formula, symmetry, method, result
CrMo4, "R-3m, rhombohedral", PET-OMat-S (machine-learned potential), elastic modulus C44 118.1 GPa; Poisson's ratio (Voigt–Reuss–Hill average) 0.309; isotropic aggregate VP 6.271 km/s; transverse sound velocity vt of the polycrystalline aggregate 3.297 km/s; Debye characteristic temperature from elastic data 445.1 K
CaLa2Cu, "P4mm, tetragonal", PET-MAD-S 1.6 (machine-learned potential), elastic modulus C44 18.97 GPa; Poisson's ratio (Voigt–Reuss–Hill average) 0.297; isotropic aggregate VP 2.972 km/s; transverse sound velocity vt of the polycrystalline aggregate 1.597 km/s; Debye characteristic temperature from elastic data 170.6 K
IrPdO2, R-3m, PET-OMAD-S (machine-learned potential), elastic modulus C44 36.28 GPa; Poisson's ratio (Voigt–Reuss–Hill average) 0.388; isotropic aggregate VP 4.942 km/s; transverse sound velocity vt of the polycrystalline aggregate 2.115 km/s; Debye characteristic temperature from elastic data 307.2 K
W2TaB2, "P4/mbm, tetragonal", SevenNet-0 (machine-learned potential), elastic modulus C44 93.94 GPa; Poisson's ratio (Voigt–Reuss–Hill average) 0.389; isotropic aggregate VP 5.010 km/s; transverse sound velocity vt of the polycrystalline aggregate 2.138 km/s; Debye characteristic temperature from elastic data 313.6 K
Pb3SnSeTe3, "P4/mmm, tetragonal", DFT-LDA, elastic modulus C44 15.95 GPa; Poisson's ratio (Voigt–Reuss–Hill average) 0.253; isotropic aggregate VP 3.372 km/s; transverse sound velocity vt of the polycrystalline aggregate 1.938 km/s; Debye characteristic temperature from elastic data 204.1 K
Ta2V3W, R-3m, SevenNet-0 (machine-learned potential), elastic modulus C44 44.81 GPa; Poisson's ratio (Voigt–Reuss–Hill average) 0.406; isotropic aggregate VP 4.914 km/s; transverse sound velocity vt of the polycrystalline aggregate 1.958 km/s; Debye characteristic temperature from elastic data 263.5 K
SrCaTe2, R-3m, PET-OMAD-S (machine-learned potential), elastic modulus C44 30.79 GPa; Poisson's ratio (Voigt–Reuss–Hill average) 0.242; isotropic aggregate VP 3.789 km/s; transverse sound velocity vt of the polycrystalline aggregate 2.211 km/s; Debye characteristic temperature from elastic data 226.3 K
Hg2SnGeP4, "I-4, tetragonal", PET-OMat-S (machine-learned potential), elastic modulus C44 40.06 GPa; Poisson's ratio (Voigt–Reuss–Hill average) 0.282; isotropic aggregate VP 4.048 km/s; transverse sound velocity vt of the polycrystalline aggregate 2.229 km/s; Debye characteristic temperature from elastic data 253.7 K
TiTaNbAl, "F-43m, cubic", DFT (PBEsol), elastic modulus C44 67.61 GPa; Poisson's ratio (Voigt–Reuss–Hill average) 0.363; isotropic aggregate VP 5.120 km/s; transverse sound velocity vt of the polycrystalline aggregate 2.371 km/s; Debye characteristic temperature from elastic data 311.0 K
HgGa4As4Se, "R3m, rhombohedral", PET-MAD-S 1.6 (machine-learned potential), elastic modulus C44 30.00 GPa; Poisson's ratio (Voigt–Reuss–Hill average) 0.259; isotropic aggregate VP 4.217 km/s; transverse sound velocity vt of the polycrystalline aggregate 2.407 km/s; Debye characteristic temperature from elastic data 276.1 K
Gd3ScC, "Pm-3m, cubic", DFT (PBEsol), elastic modulus C44 31.17 GPa; maximum spin magnetic moment on a single atom 7.046 μB; Poisson's ratio (Voigt–Reuss–Hill average) 0.279; isotropic aggregate VP 3.785 km/s; transverse sound velocity vt of the polycrystalline aggregate 2.095 km/s; Debye characteristic temperature from elastic data 238.9 K
Ga3Al2P3As2, "R3m, rhombohedral", PET-OMAD-S (machine-learned potential), elastic modulus C44 36.62 GPa; Poisson's ratio (Voigt–Reuss–Hill average) 0.266; Vickers hardness predicted by an empirical model 6.225 GPa; isotropic aggregate VP 5.714 km/s; transverse sound velocity vt of the polycrystalline aggregate 3.228 km/s; Debye characteristic temperature from elastic data 386.0 K
Cd3Zn4O7, "R3m, rhombohedral", DFT (PBEsol), elastic modulus C44 15.74 GPa; Poisson's ratio (Voigt–Reuss–Hill average) 0.406; isotropic aggregate VP 4.947 km/s; transverse sound velocity vt of the polycrystalline aggregate 1.970 km/s; Debye characteristic temperature from elastic data 279.3 K
V3Nb3Pt2, "R32, rhombohedral", SevenNet-0 (machine-learned potential), elastic modulus C44 38.95 GPa; Poisson's ratio (Voigt–Reuss–Hill average) 0.416; isotropic aggregate VP 4.803 km/s; transverse sound velocity vt of the polycrystalline aggregate 1.819 km/s; Debye characteristic temperature from elastic data 244.6 K
Sc4C2SbTe, "P-6m2, hexagonal", SevenNet-0 (machine-learned potential), elastic modulus C44 44.44 GPa; Poisson's ratio (Voigt–Reuss–Hill average) 0.273; isotropic aggregate VP 5.185 km/s; transverse sound velocity vt of the polycrystalline aggregate 2.897 km/s; Debye characteristic temperature from elastic data 365.5 K
LaHCl2, R3m, optB88-vdW, elastic modulus C44 9.24 GPa; Poisson's ratio (Voigt–Reuss–Hill average) 0.243